First-principles data

wurtzite GaN, nearest-neighbor F_N–F_N pair, charge +1, spin 1/2, about C1 symmetry, nucleus: Ga with 3 N at 1.93 to 1.96 Å, 3.09 Å from the atom with the most spin; DD-PBE0 on HSE06 geometries (remark: this charge is never the stable one; the isotropic part lacks core polarization); isotropic hyperfine parameter a(⁶⁹Ga) 542 MHz; Ga-69 dipolar hyperfine constant A_dip (A∥ = A_iso + 2A_dip) 29.0 MHz
(101) face of alpha-cristobalite SiO₂ carrying 4.9 hydroxyls per square nanometre as single silanols, C atom (in C4H11O2Si; bonded to 2 H, O and C; one of 2 alike) of the adsorbed product of the step O-Si(OEt)3* → O-SiH(OEt)2* + MeCH=O (earlier: Si(OEt)4 binds at O-H and loses OEt as EtOH), θ = 0.61 nm⁻²; r²SCAN+rVV10 (remark: the product may have lower forms); minimum C–H bond length 1.09 angstrom; largest bonded C–H distance 1.10 angstrom; carbon–oxygen bond length 1.45 angstrom; bond length d(C-C) 1.51 angstrom; vertical position with respect to the top non-H surface atom prior to adsorption 1.7 angstrom
rutile GeO₂, nearest-neighbor Ga_Ge–V_O pair, charge 0, spin 1/2, about Cs symmetry, nucleus: Ge with 5 O at 1.79 to 1.85 Å, 3.63 Å from the atom with the most spin; DD-PBE0 on HSE06 geometries (remark: this charge is never the stable one; the isotropic part lacks core polarization); a_iso(⁷³Ge) -18.6 MHz; ⁷³Ge axial hyperfine parameter b (defined by A∥ = a + 2b) -1.19 MHz
gaseous CrO3, name: chromium trioxide; PBE0-D3(BJ)//ωB97X-D3(BJ) (remark: the double hybrid and the other functionals disagree); EA_ad 3.90 eV
Al₇InN₈ (Cm, monoclinic), Sr_Al center, alloy with ordered site occupancy, 2a crystallographic site with 4 adjacent nitrogen atoms, 1.91 Å away on average; r2SCAN meta-GGA; strontium Bader net charge at a total defect charge of -1 1.40 e
N on O's site near the interface of amorphous HfO2 on amorphous InGaZn4O7, 0.8 Å into the amorphous InGaZn4O7 from interface 2, at a site bonded to 1 Hf + 1 In + 2 Zn; TASK (remark: one site in one model; shallow levels aren't counted; includes a wider rearrangement of the stack; a more oxidized form may be more stable); lowest-formation-energy charge state with the Fermi level at the valence band edge of amorphous InGaZn₄O₇ 5 e; stable defect charge for the Fermi level at the bottom of the conduction band of amorphous InGaZn₄O₇ -1 e
diffusion of the interstitial F along the Σ5 (310)[001] symmetric tilt grain boundary in CsCl-type IrAl; RPBE (remark: not checked against measurements); E_segr vs the same defect in bulk IrAl (<0 = bound) -3.44 eV
the reaction C2H5* → C2H4* + H* on Al/Cu-terminated θ-CuAl2(101); optB88-vdW//rev-vdW-DF2 (remark: not checked against measurements); ΔE of reaction with adsorbates at infinite separation 0.63 eV
amorphous ternary oxide containing gallium and zinc in a mole ratio of 1 to 5, O atom (neighbours Zn at 1.77 Å (which has 2 O), Zn at 1.91 Å (4 O), Zn at 1.92 Å (4 O); 3.07 Å from the defect) at an O vacancy (charge +2; the missing O was bonded to 1 Ga and 2 Zn; nearest metals Ga at 1.8 Å, Zn at 2.1 Å, Zn at 2.5 Å, Zn at 3.2 Å and Zn at 3.6 Å), 1 eV broadening, energies calibrated against the measured ZnO peak; r²SCAN with half a core hole (remark: not checked against measurements; a learned potential made the glass); peak absorption cross section at the oxygen K edge (1st peak out of 3) 0.89 Mb; absolute height of the 2nd of 3 peaks in the oxygen K-edge absorption spectrum 0.98 Mb; O K-edge XAS peak height (absolute cross section, 3rd of 3 peaks) 0.62 Mb
a shorted capacitor of polar (Pca21) Hf0.5Zr0.5O2 (001) between Ti-ended TiN(111) electrodes, 8 cation planes thick, ordered alloy, rock-salt TiN strained to fit the film, abrupt single-domain model, polarization counted from cubic fluorite, polarized from bottom to top, with one added O atom between cation planes 5 and 6 from the bottom, one per 79 Å², neutral cell; r²SCAN+rVV10 (remark: not checked against measurements; the added atom left the layer that it was put in; the film became distorted at an interface); relaxed nearest-neighbor O–Zr distance for the added O 2.11 angstrom; distance from the added O to the nearest O (after relaxation) 2.35 Å; relaxed nearest-neighbor O–Hf distance for the added O 2.08 angstrom
amorphous mixed oxide of indium, gallium and zinc in the atomic proportions 2:1:2, O atom (bonded to 1 In, 1 Ga and 1 Zn; 3.19 Å from the defect) at an O vacancy holding two H (charge +2; as one H on metal and a hydroxyl; the missing O was bonded to 1 In, 1 Ga and 1 Zn; nearest metals Ga at 1.7 Å, In at 2.3 Å, Zn at 2.4 Å, In at 3.3 Å and Zn at 3.4 Å); LAK on r²SCAN geometries (remark: such values missed their lab check; a learned potential made the glass); ¹⁷O quadrupolar coupling constant C_Q 4.95 MHz
solid Fe(C7H9O2)3 (C7H9O2 has SMILES CC(=O)C1=C([O-])CCC1), molecular crystal, space group P21/c, 4 formula units per primitive cell, hypothetical packing copied from the Al analogue; rev-vdW-DF2 (remark: this method missed its lab check on differences between like compounds; this functional's sublimation energies depend on the pseudopotentials); sublimation energy at 0 K without ZPE 189.9 kJ/mol; enthalpy of sublimation at 298 K, estimated as the static sublimation energy minus 2RT 184.9 kJ/mol; rigid-molecule static sublimation energy (in-crystal molecular geometry) 198.5 kJ/mol; single-molecule energy change on optimisation in vacuo from the solid-state geometry -8.6 kJ/mol
the gas-phase addition Mo((CH3)3CN)2Cl2 + NH3 → Mo((CH3)3CNH)((CH3)3CN)(NH2)Cl2; transition-state theory with Eckart tunneling on r²SCAN-D4//ωB97X-D3(BJ) (remark: not checked against measurements; may be far slower at low pressure); log₁₀[k∞(100 °C)/(cm³ molec⁻¹ s⁻¹)] -24.1; log₁₀[k∞(200 °C)/(cm³ molec⁻¹ s⁻¹)] -22.1; log₁₀[k∞(300 °C)/(cm³ molec⁻¹ s⁻¹)] -20.8; log₁₀[k∞(400 °C)/(cm³ molec⁻¹ s⁻¹)] -19.7
bcc W symmetric tilt Σ9 (114)/[11̄0] GB with Zn solute, one segregated atom for every 0.85 nm² of boundary; DFT (PBEsol) (remark: the same calculation in r2SCAN missed its lab check); E_seg at the most favorable segregation site, relative to a substitutional site in bulk W (negative if bound) -0.86 eV
MgO (Fm-3m), Ti on Mg's site next to a vacancy of Mg, charge +1, spin 1/2, about Cs symmetry, nucleus: O with 5 Mg at 2.01 to 2.07 Å, 3.06 Å from the atom with the most spin, mean of 2 alike; HSE06 hybrid DFT (remark: HSE06, which gave the structure, may spread the hole too far); ¹⁷O isotropic hyperfine coupling constant -3.75 MHz; anisotropic part b of the ¹⁷O hyperfine interaction (A∥ = a_iso + 2b) -5.73 MHz; ¹⁷O nuclear quadrupole coupling e²Qq/h 1.09 MHz; nuclear quadrupole coupling asymmetry η 0.47; Voronoi spin population of the atom 0.033 electrons; Ns↑ − Ns↓ in the atom's PAW sphere 0.001 electrons
HfC (Fm-3m), interstitial W; PBEsol on r²SCAN geometries (remark: not checked against measurements); heat of solution of W from bulk tungsten 10.27 eV
HfO₂ (Pca2₁, orthorhombic), nearest-neighbor N_O–Sr_Hf pair, charge 0, spin 1/2, on the O site with 3 Hf at a mean 2.10 Å, about C1 symmetry, nucleus: O with 3 Hf at 1.99 to 2.18 Å, 2.72 Å from the atom with the most spin; r²SCAN on HSE06 geometries (remark: the electron may be partly the host's own); ¹⁷O nuclear quadrupole coupling e²Qq/h 0.99 MHz; Voronoi spin population of the atom 0.019 electrons
cubic Y₂O₃ (Ia3̄, cubic), nearest-neighbor N_O–Hᵢ pair, charge -1, spin 1/2, about C1 symmetry, nucleus: Y with 6 O at 2.24 to 2.39 Å, 3.78 Å from the atom with the most spin; PBEsol on HSE06 geometries (remark: hardly checked against measurements for such a metal; this charge is never the stable one; the orbital term is left out, and may be large; the isotropic part lacks core polarization); isotropic part of the ⁸⁹Y hyperfine tensor -27.0 MHz; anisotropic ⁸⁹Y hyperfine parameter b (A∥ = a + 2b) -2.53 MHz
bare rutile SnO₂(110), ordered monolayer of the amine C18H39N (R-NH2 → RNH2*, R = octadecyl); BEEF-vdW on rev-vdW-DF2 geometries (remark: this kind of calculation missed its lab check; sensitive to the slab's thickness; at one density or more, not every molecule is bonded to the surface); molecular areal density of lowest energy per molecule (candidates 2.33, 3.11 and 4.66) 2.33 molecules/nm²
single tantalum adatom on platinum (111) subjected to 1.5% in-plane biaxial compression; r²SCAN+rVV10 (remark: the program warned about an electronic state); closest Pt separation at the energetically most favourable adsorption site 2.36 angstrom; height above the topmost atom of the clean surface at the most stable adsorption site 1.76 angstrom; Bader charge in the most favourable adsorption site 1.43 e; Hirshfeld spin moment (absolute value) of the adsorbed atom at its global-minimum adsorption site 0.00 μB; hcp-site energy referenced to the fcc site 0.038 eV
amorphous ternary oxide containing indium and zinc in a mole ratio of 1 to 1, O atom (bonded to 4 Zn; 2.86 Å from the defect) at interstitial H (charge -1; as H on metal; nearest metals Zn at 1.6 Å, In at 2.0 Å, Zn at 2.4 Å, Zn at 2.7 Å and Zn at 3.1 Å); LAK on r²SCAN geometries (remark: such values missed their lab check; a learned potential made the glass; usually not the lowest form at this charge; includes a lasting rearrangement of the glass); ¹⁷O quadrupolar coupling constant C_Q 2.31 MHz
gas-phase dissociation TeMe(NEt2) → Te(NEt2) + CH3; r²SCAN-D4//ωB97X-D3(BJ) (remark: not checked against measurements); bond dissociation energy at 0 K 1.79 eV
Hf (P6₃/mmc, hexagonal), germanium diffusion via vacancies, Hf-site substitutional–vacancy pair, vacancy also on the Hf site; PBEsol on r²SCAN geometries (remark: the same calculation in r2SCAN missed its lab check on differences between solutes); intrinsic diffusion activation energy (equilibrium vacancies) 3.11 eV; diffusion activation energy at constant vacancy concentration 0.76 eV
gas-phase formation of V(SiHCl₂)Cl₃ and HCl from VCl₄ and SiH₂Cl₂ by silylation; transition-state theory with Eckart tunneling on PBE0-D3(BJ)//ωB97X-D3(BJ) (remark: not checked against measurements; spin-contaminated); log₁₀[k∞(100 °C)/(cm³ molec⁻¹ s⁻¹)] -33.8; log₁₀[k∞(200 °C)/(cm³ molec⁻¹ s⁻¹)] -29.7; log₁₀[k∞(300 °C)/(cm³ molec⁻¹ s⁻¹)] -26.9; log₁₀[k∞(400 °C)/(cm³ molec⁻¹ s⁻¹)] -24.9
Ru (P6₃/mmc, hexagonal), defect pair of copper and off-center chlorine, each replacing one ruthenium atom,, 96 atoms in the defect-free supercell; PBEsol on rescaled r²SCAN geometries (remark: not checked against measurements; may include binding to the vacancy beside Cl; only an order of magnitude, with no vibrational entropy); log10 of the equilibrium association constant K = [XY]/([X][Y]) in dilute solution at 100 °C (pair and free-solute concentrations per host atom) 5.7; log10 of the equilibrium association constant K = [XY]/([X][Y]) in dilute solution at 400 °C (pair and free-solute concentrations per host atom) 3.6
Zn₄SeS₃ (P4̄3m, cubic), Na_Zn center, chemically ordered alloy; r2SCAN meta-GGA; sodium Bader net charge at a total defect charge of -1 0.82 e
4-cation-layer (101̄0) free-standing slab of La₂O₃ in the hexagonal P-3m1 phase, orientation referred to a 3.9 Å × 3.9 Å × 6.1 Å cell, 2×1 periodic cell, after adsorption of 2 H₂O per 48 Å² on each face; r²SCAN+rVV10 (remark: not checked against measurements; sensitive to the arrangement of H); mean nearest-neighbor cation–anion distance in cation layer 1 from the face with higher E_vac 2.452 angstrom; mean nearest-neighbor cation–anion distance in cation layer 2 from the face with higher E_vac 2.451 angstrom; mean nearest-neighbor cation–anion distance in cation layer 3 from the face with higher E_vac 2.451 angstrom; mean nearest-neighbor cation–anion distance in cation layer 4 from the face with higher E_vac 2.446 angstrom
reaction Co(Me-amd)2* → Co(Me-amd)* + Me-amd* on Co/Si-terminated CoSi(100) precovered with 2.6 N(CH3)2 per nm², 1.56 nm² cell, Me-amd: N,N'-dimethylacetamidinate; harmonic transition-state theory on r²SCAN+rVV10//rev-vdW-DF2 (remark: the same calculation in rev-vdW-DF2 missed its lab check on clean surfaces' barriers; a lower path may have been missed; DFT didn't follow the whole path; the slab's lower magnetic state isn't used; may be too fast, as any rise to the separated fragments isn't counted; may be bound too weakly, as this method favours another spin); common logarithm of the reaction probability per surface collision from the gas phase at 300 °C, layer blocking not included 0.0
cubic diamond (C), nearest-neighbor Be_C–Sn_C pair, most stable geometry for each charge state; HSE06 hybrid DFT; ε(+/0) − Ev 0.45 eV; dε(+1/0)/dP, referenced to the VBM 3 meV/GPa; pressure coefficient of the depth of the (+1/0) charge transition level below the conduction band edge 3 meV/GPa
clean Ti(0001), ordered monolayer of the carboxylic acid C9H18O2 (R-COOH → RCOO* + ½ H2, R = octyl), grafting density 3.85 molecules/nm², 2 per simulation cell; rev-vdW-DF2 (remark: not checked against measurements; r2SCAN+rVV10's magnetism here may be an artefact; a carboxylate has bent over, and binds through its carbon too; without spin, though the layer may be magnetic); per-molecule reaction energy ΔEr (from the uncoated surface and gaseous reactant, ΔEr < 0 favorable) -5.51 eV; SAM formation energy per area vs the unfunctionalized surface and gas-phase precursor (favorable when negative) -21.2 eV/nm²
gallium and vanadium co-doped HfO₂, monoclinic P21/c polymorph, 9.38% and 9.38% of cation sites respectively, no applied stress, one SQS realization with cell contents Hf₂₆Ga₃V₃O₆₄; r2SCAN meta-GGA (remark: not checked against measurements); shortest lattice parameter of the pseudocubic cell 5.075 angstrom; intermediate axis length of the pseudocubic unit cell 5.080 angstrom; maximum pseudocubic lattice parameter 5.342 angstrom
bare (011̄2) surface of α-Fe₂O₃, top Fe atom (originally bonded to 5 O) carrying 2 OCH3 (the surface has 2 H on its O atoms), A = 1.35 nm² per surface cell; r²SCAN+rVV10; q_Bader(Fe) 1.75 e; total net charge on the ligands (Bader) -1.17 e; outward displacement of the Fe atom 1.95 angstrom; minimum bond length of the Fe atom to the surface 1.78 angstrom; residual coordination number of the Fe atom to the surface 2